Computed values

- TaAs (tantalum arsenide) in I41md: DFT (PBEsol) formation energy -0.59 eV per atom
- Mg4ZnO5 in Immm: DFT (PBEsol) formation energy -2.49 eV per atom
- HfTi2N3 in P2/m: MACE-MPA-0 (machine-learned potential) formation energy -1.78 eV per atom
- PbSnO2 in Pmma, sheet, 1 layer: MACE-MPA-0 (machine-learned potential) (remark: doubtful: it includes the strain energy of another functional's geometry) formation energy -1.33 eV per atom
- Hf4ZrS10 in C2/m, sheet, 1-layer slab: PBE+D3(BJ) formation energy -1.61 eV per atom
- InB2Al3N6 in P1: DFT-LDA (remark: doubtful: it includes the strain energy of another functional's geometry) formation energy -1.14 eV per atom
- AlB3Sb4 in P-43m: PET-OMAD-S+D3(BJ) (machine-learned potential) formation energy 0.42 eV per atom
- MoO3 (molybdic oxide) in P6/mmm: DFT (PBE) formation energy -1.85 eV per atom [experiment: MoO3 (orthorhombic MoO3 type, Pnma): formation enthalpy = -180.3 kcal/mol (298 K)]
- CuPt-ordered InGaSb2 in R3m: PET-MAD-S 1.6+D3(BJ) (machine-learned potential) formation energy -0.19 eV per atom
- Ni3Sn2Sb2 in C2/m: SevenNet-l3i5 (machine-learned potential) formation energy -0.20 eV per atom
- SnSiO4 in Cmmm: TPSS (remark: doubtful: it includes the strain energy of another functional's geometry) formation energy -2.15 eV per atom
- Ca3LaIn4 in I-4m2: PET-OMat-S (machine-learned potential) formation energy -0.50 eV per atom
- In2AlP3 in I-4m2: SevenNet-0 (machine-learned potential) formation energy -0.35 eV per atom
- In6S7 (hexaindium heptasulfide) in P21/m: DFT (PBEsol) formation energy -0.56 eV per atom
- CdSiO3 (cadmium metasilicate) in C2/m: DFT (PBEsol) formation energy -1.95 eV per atom [experiment: CdSiO3 (monoclinic, P21/c): formation enthalpy = -1189 kJ/mol (298 K)]
- Fe2Cu4PtNi in Amm2: PET-OMat-S (machine-learned potential) formation energy 0.02 eV per atom
- BiTaS4 in Cm: PBE+D3(BJ) formation energy -0.63 eV per atom
- MnP-type nickel monosilicide in Pnma: optB88-vdW formation energy -0.43 eV per atom [experiment: formation enthalpy = -89.9 kJ/mol (298 K)]
- Sb2Se2Te in R-3m: PBEsol+D3(BJ) (remark: doubtful: it includes the strain energy of another functional's geometry) formation energy -0.15 eV per atom
- Cs6O2ICl in P-6m2: DFT (PBE) formation energy -1.36 eV per atom
- Ta2VC3 in Immm: optB88-vdW (remark: doubtful: it includes the strain energy of another functional's geometry) formation energy -0.60 eV per atom
- Mn4SbAs3 in P-6m2: DFT (PBE) formation energy -0.17 eV per atom
- TaNbRu2 in P2/m: PET-OMat-S (machine-learned potential) formation energy -0.29 eV per atom
- Y2TaNbO8 in P1: DFT-LDA (remark: doubtful: it includes the strain energy of another functional's geometry) formation energy -3.55 eV per atom